{"formula": "PbO", "case": "2D slab, +1% in-plane biaxial strain", "xc": "LDA", "E_vac − E_VBM [eV]": 4.94}
{"formula": "TiS2", "case": "2D slab", "xc": "PBE", "E_vac − E_VBM [eV]": 5.76}
{"formula": "Mo2S3Se", "case": "2D slab, uniaxial strain ε_xx = +1.5%, x ∥ shortest lattice vector", "xc": "HSE06@PBE", "remark": "doubtful", "E_vac − E_VBM [eV]": 5.70}
{"formula": "WTiMoS6", "case": "2D slab, uniaxially strained in-plane by +1%, normal to a shortest lattice vector", "xc": "PW91", "E_vac − E_VBM [eV]": 6.20}
{"formula": "BiSbS3", "case": "2D slab, +1.6% in-plane biaxial strain", "xc": "PBE", "remark": "doubtful", "E_vac − E_VBM [eV]": 6.25}
{"formula": "MoS2", "case": "2D slab, lattice parameters set to MoSe2 values", "xc": "r2SCAN", "E_vac − E_VBM [eV]": 5.82}
{"formula": "TiSnS4", "case": "2D slab", "xc": "HSEsol", "E_vac − E_VBM [eV]": 7.02}
{"formula": "PbZrBr6", "case": "2D slab, -3% in-plane biaxial strain", "xc": "HSE06@PBE", "E_vac − E_VBM [eV]": 7.43}
{"formula": "WPBr", "case": "2D slab", "xc": "r2SCAN", "remark": "doubtful", "E_vac − E_VBM [eV]": 6.30}
{"formula": "As4S3Se3", "case": "2D slab, lattice parameters set to Sb4S3Se3 values", "xc": "HSE06@PBE", "remark": "doubtful", "E_vac − E_VBM [eV]": 6.07}
{"formula": "Mo2Te3S", "case": "2D slab, +2.4% in-plane biaxial strain", "xc": "PBEsol", "remark": "doubtful", "E_vac − E_VBM [eV]": 4.80}
{"formula": "WTe2", "case": "2D slab", "xc": "optB88-vdW", "E_vac − E_VBM [eV]": 4.21}
{"formula": "HfZrSe4", "case": "sheet", "xc": "r2SCAN", "E_vac − E_VBM [eV]": 5.80}
{"formula": "MoSTe", "case": "2D slab, +2% uniaxial strain along the shortest lattice vector, other dimensions fixed", "xc": "PBE", "remark": "doubtful", "E_vac − E_VBM [eV]": 5.77}
{"formula": "ZrSe2", "case": "2D slab, uniaxially strained in-plane by +6%, normal to a shortest lattice vector", "xc": "PBE", "E_vac − E_VBM [eV]": 5.53}
{"formula": "InGaS2", "case": "2D slab, uniaxially strained in-plane by +1.5%, normal to a shortest lattice vector", "xc": "PBE+D3(BJ)", "remark": "doubtful", "E_vac − E_VBM [eV]": 6.15}
{"formula": "Sn2TiS6", "case": "2D slab", "xc": "PBE", "E_vac − E_VBM [eV]": 6.77}
{"formula": "InBr", "case": "2D slab", "xc": "r2SCAN", "E_vac − E_VBM [eV]": 5.38}
{"formula": "CdI2", "case": "sheet", "xc": "SCAN", "E_vac − E_VBM [eV]": 6.58}
{"formula": "ZrSSe", "case": "2D slab, lattice parameters set to PtSSe values", "xc": "PBE", "E_vac − E_VBM [eV]": 5.68}
{"formula": "GeBi2Te4", "case": "sheet", "xc": "LDA", "remark": "doubtful", "E_vac − E_VBM [eV]": 5.36}
{"formula": "HgNbSeS2", "case": "2D slab", "xc": "HSE06@PBE", "E_vac − E_VBM [eV]": 6.48}
{"formula": "ZnPb2O3", "case": "2D slab", "xc": "HSE06", "E_vac − E_VBM [eV]": 5.00}
{"formula": "Hf2ZrS2Se4", "case": "2D slab, +2% in-plane biaxial strain", "xc": "PBE", "E_vac − E_VBM [eV]": 5.89}